Calculated properties

Calculations on the antipolar Pbca phase of Hf$_{0.5}$Zr$_{0.5}$O$_2$ with 6.25% of the cations replaced by Al, another 3.12% by Ge and 1.56% of the O atoms removed for charge compensation (cell and ions relaxed to zero stress, single Zr$_{15}$Hf$_{14}$Al$_2$GeO$_{63}$ SQS cell) with HSE06 on r2SCAN+rVV10 geometries (remark: not checked against measurements) yield a calculated band gap (counting any defect levels) of 5.26 eV.

Calculations on an isolated O⁰–Se⁰ atom pair (collision: head-on, energy: CM frame, electronic state: lowest found) with scalar-relativistic CCSD(T) (remark: not checked against measurements) yield a distance of closest approach (at 1000 eV) of 0.4092 Å and a distance of closest approach (at 3000 eV) of 0.2637 Å.

With r2SCAN, we obtain for self-trapped holes (a peroxide at charge +2) in amorphous In-Ga-Zn oxide (In:Ga:Zn = 5:1:3) (on atoms within a few Å of an O site at the top of the valence band, originally bonded to Zn at 1.98 Å, Ga at 1.99 Å, Zn at 2.16 Å, In at 2.16 Å) (remark: a learned potential made the glass; not checked against measurements, and a related check on crystals missed; a single hole may be bound too weakly; one site in one model; the holes would rather be in the valence band) an effective correlation energy U of 0.08 eV.

Calculations on a pair made of a N-for-O substitution and a Ga antisite on the Zn site (N$_{O}$–Ga$_{Zn}$) in monoclinic indium gallium zinc oxide (InGaZnO$_4$) [P2/m, #10] (Ga and Zn in ordered rows, defect charge 0, O site: O–Ga 1.89–1.90 Å (×2), O–Zn 1.99–2.34 Å (×2)) with r2SCAN (remark: such values missed their lab check) yield an initial-state O 1s binding-energy shift from the perfect crystal (mean over 2 atoms 2.2 Å from the defect's centre, the lower in value of 2 sorts there) of -0.17 eV, an initial-state O 1s binding-energy shift from the perfect crystal (one atom 2.2 Å from the defect's centre, the higher in value of 2 sorts there) of 0.06 eV, an initial-state O 1s binding-energy shift from the perfect crystal (one atom 3.0 Å from the defect's centre) of 0.06 eV, an initial-state O 1s binding-energy shift from the perfect crystal (mean over 2 atoms 3.4 Å from the defect's centre) of 0.08 eV, an initial-state O 1s binding-energy shift from the perfect crystal (mean over 2 atoms 3.5 Å from the defect's centre) of 0.07 eV and an initial-state O 1s binding-energy shift from the perfect crystal (mean over 2 atoms 3.9 Å from the defect's centre) of 0.09 eV.

Calculations on EtSH adsorbed on bare bixbyite Y2O3(111) (molecular adsorption, coverage 0.52 nm⁻²) with r2SCAN+rVV10 (remark: at best metastable, as a reacted form is lower in r2SCAN+rVV10) yield a shortest bond from adsorbate S to surface Y of 3.07 Å and a largest change in S-C bond length on adsorption of 0.012 Å.

With transition-state theory on rev-vdW-DF2//r2SCAN+rVV10, we obtain for the reaction MoCl5 → MoCl4* + Cl* at a full inhibitor layer of bis(dimethylamino)dimethylsilane (bound by SiMe2(NMe2)2 + H* → SiC4H12N* + C2H7N; 2.3 per nm²), less one molecule per cell, on hydroxylated monoclinic ZrO$_2$(-111) facet bearing 4.5 bridging OH groups per square nanometer (1.33 nm² supercell, gas pressure 10 Pa) (remark: not checked against measurements; from a constrained structure, not a true saddle; with estimated vibrations) a Arrhenius activation energy of the reaction from the adsorbed state (400 °C) of 0.80 eV, a log10 of the rate constant of the reaction from the adsorbed state in s⁻¹ (400 °C) of 7.6 and a log10 of the forward rate per site in s⁻¹, ignoring the reverse reaction (400 °C) of 4.1.

With optB88-vdW//rev-vdW-DF2, we obtain for the elementary step CH$_3$CH(CH)NC(CH$_3$)NCH(CH)CH$_3$* + * → CH$_3$CH(C)NC(CH$_3$)NCH(CH)CH$_3$* + H* on Co(0001) (remark: the same calculation in rev-vdW-DF2 missed its lab check) an activation barrier from the adsorbed reactant of 0.50 eV.

With ωB97M-V//ωB97X-D3(BJ), we obtain for the gas-phase dissociative electron attachment e⁻ + PEt2 → PEt + C2H5⁻ (remark: not checked against measurements) a thermochemical threshold energy at 0 K of 3.09 eV.

Calculations on Si–F bond scission via acid hydrolysis with H$_3$O⁺(aq) in the post-halogen-etch silicon model cluster Si(SiH$_3$)$_3$–F (no further explicit waters, etchant at 1 mol/L, direct path with no adduct) with DLPNO-CCSD(T)/CBS//B3LYP-D4 plus ωB97M-V/SMD solvation (remark: this method missed its lab check; with so few waters the separated reactants lie too high, so the etchant seems too reactive) yield a Gibbs energy barrier at 25 °C (largest rise from the reactants or any minimum reached first) of 194.3 kJ/mol and a log10 of the Eyring rate per bond in s⁻¹ (25 °C, 1 mol/L of etchant) of -21.2.

Calculations on the etch step (*C)2SiH2 + H(g) → (*C)SiH2• + *CH (H• breaking the Si-C back bond, from the C side; once the site has reacted with 1 H2) on 4H-SiC(0001) with a single hydrogen atom chemisorbed on each first-layer Si atom (0.98 nm² slab model) with HSE06-D3(BJ)//r2SCAN+rVV10 (remark: on the hexagonally stacked one of this polytype's two terraces) yield a calculated gap of the thin slab with its surface states (before the step) of 3.40 eV, a highest occupied level of the slab (before the step, relative to vacuum) of -6.45 eV and a lowest unoccupied level of the slab (before the step, relative to vacuum) of -3.05 eV.

With ωB97M-V/SMD//B3LYP-D4 with no outer waters, we obtain for In(OH)$_4$⁻ (aq) (tetrahedral geometry, singlet state) a HOMO energy of -10.221 eV, a LUMO energy (may be a diffuse state) of 0.280 eV, a continuum solvation energy of -305.6 kJ/mol and a dipole moment (about the center of mass) of 5.60 D.

With vdW-DF2, we obtain for aniline adsorbed on Ir(111), with a quarter layer of O in fcc hollows (2×2) (coverage 0.98 per nm², intact) (remark: not checked against measurements; a bond of the surface opens) an adsorption energy (negative if bound) of -0.11 eV.

Calculations on a Ta-for-Sc substitution (Ta$_{Sc}$) in cubic Al$_3$Sc intermetallic [Pm-3m, #221] with RPBE on r2SCAN geometries (remark: not checked against measurements) yield a solution energy (against bulk Ta and bulk Sc) of 1.04 eV.

With RPBE on rescaled PBEsol geometries, we obtain for an unsupported (100) film with a thickness of 0.78 nm, made of cubic Pt [Fm-3m, #225] (4 monolayers) (remark: this method missed its lab check on elements' work functions) a work function of 5.48 eV.

Calculations on a N-for-O substitution (N$_{O}$) in α-quartz SiO$_2$ (charge 0, spin 1/2, about C1 symmetry, nucleus: Si with 3 O at 1.61 to 1.62 Å and 1 N at 1.70 Å, 1.7 Å from the atom with the most spin, mean of 2 alike) with PBEsol on HSE06 geometries (remark: the isotropic part lacks core polarization) yield an isotropic ²⁹Si hyperfine coupling a of 34.7 MHz and an axial ²⁹Si hyperfine coupling b (A∥ = a + 2b) of -0.67 MHz.

With r2SCAN on HSE06 geometries, we obtain for a pair made of interstitial H and a C-for-N substitution (H$_{i}$–C$_{N}$) in beta-Si$_3$N$_4$ [P6$_3$/m, #176] (charge -1, spin 1/2, on the N site with 3 Si at a mean 1.74 Å, about Cs symmetry, nucleus: H with 1 C at 1.11 Å, part of the defect, 4.66 Å from the atom with the most spin) (remark: this charge is never the stable one) an isotropic ¹H hyperfine coupling a of 16.5 MHz, an axial ¹H hyperfine coupling b (A∥ = a + 2b) of 0.83 MHz and a net spin on the atom (in its Voronoi cell) of 0.010 electrons.

Calculations on a single tungsten adatom on tungsten (110) with magnesium on a quarter of the top-layer lattice sites with transition-state theory on RPBE with r2SCAN+rVV10's prefactor (remark: not checked against measurements; the added element's arrangement is assumed) yield a rate per path of hopping in the easiest direction (25 °C) of 1.6e-32 s⁻¹, a rate per path of hopping in the easiest direction (100 °C) of 1.4e-23 s⁻¹, a rate per path of hopping in the easiest direction (250 °C) of 2.3e-13 s⁻¹ and a rate per path of hopping in the easiest direction (400 °C) of 1.1e-07 s⁻¹.

With r2SCAN+rVV10, we obtain for vacancy-compensated La-doped Pca2₁ HfO$_2$, La on 6.25% of cation sites and vacancies on 1.56% of O sites (film orientation (001), +2% biaxial strain, Hf$_{30}$La$_2$O$_{63}$ simulation cell, one quasi-random structure) (remark: not checked against measurements) a calculated band gap (counting any defect levels) of 3.94 eV.

Calculations on the etch step CCl4(g) → CCl2 (near the surface, with no covalent bond to it) + Cl (on 1 Ge) + Cl (on 1 Si) (CCl4 breaking its C-Cl bond) on bare Si0.5Ge0.5(100), with buckled dimers (p(2×2)) (1.22 nm² slab model) with HSE06-D3(BJ)//r2SCAN+rVV10 (remark: its k-points omit Γ, so the gap may be too wide; one random arrangement of the alloy) yield a calculated gap of the thin slab with its surface states (before the step) of 0.92 eV, a highest occupied level of the slab (before the step, relative to vacuum) of -5.43 eV, a lowest unoccupied level of the slab (before the step, relative to vacuum) of -4.51 eV and a calculated gap of the thin slab with its surface states (with the products adsorbed) of 1.05 eV.

With r2SCAN+rVV10, we obtain for Ca-doped m-ZrO$_2$ (P21/c), 3.12 cat% Ca, with 1.56% compensating O vacancies (Zr$_{31}$CaO$_{63}$ SQS supercell, one configuration, matched to the polar phase's (111) plane at +1% biaxial strain, own lowest-energy orientation) a density of 5.972 g/cm³ and an effective polar phonon frequency of 338 cm-1.

Calculations on the elementary step CH$_3$C(O)$_2$CHC(CH$_3$)O* + O* → CH$_3$C(O)$_2$CHC(CH$_2$)O* + OH* on Ru(10-11) with rev-vdW-DF2 (remark: not checked against measurements) yield a reaction energy (each species adsorbed separately) of 0.09 eV.

Calculations on a C atom (bonded to 2 N, and to Si of the surface) of intact adsorbed 1,3-dimethylimidazol-2-ylidene on Cl–Si(100)(2×1) with one Si–Cl bond per dimer atom (coverage = 0.85/nm2) with HSE06 ΔSCF on r2SCAN+rVV10 geometries (remark: not checked against measurements; a bond of the surface opens; less sure, as electrons probably drifted into a level that the hole pulls down) yield a core-level C 1s binding-energy shift (relative to C bonded to 2 N in gaseous IMe) of 2.09 eV.

With r2SCAN, we obtain for an O atom (bonded to 2 In, 1 Ga and 1 Zn; 2.70 Å from the defect) at an O vacancy holding two H (charge +2; as one H on metal and a hydroxyl; the missing O was bonded to 2 In and 1 Zn; nearest metals In at 1.9 Å, Zn at 2.3 Å, In at 2.6 Å, Ga at 2.9 Å and Ga at 3.3 Å) in non-crystalline In–Ga–Zn oxide with [In]:[Ga]:[Zn] = 3:2:1 (remark: not checked against measurements; a learned potential made the glass; without the cell's charged background, about 0.2 eV higher per unit of positive charge; with the core hole its sign may differ) an initial-state O 1s binding-energy shift (relative to its element's mean in the defect-free film) of -0.01 eV and an initial-state O 1s binding-energy shift (relative to the same atom without the defect) of 0.38 eV.

With HSE06, we obtain for the Si-for-C substitution in the near-interface region of SiO$_2$ on polar-oriented 4H-SiC (1.1 Å beneath the SiO$_2$-covered (0001) Si face of 4H-SiC, interface 1, site coordinated to 4 Si) (remark: one site in one model; one charge is only metastable; this method missed its lab check) a transition level above valence band of 4H-SiC (+2/+1) of -0.16 eV, a transition level below conduction band of 4H-SiC (+2/+1) of 3.30 eV, a transition level above valence band of amorphous SiO2 (+2/+1) of 2.01 eV and a transition level below conduction band of amorphous SiO2 (+2/+1) of 5.46 eV.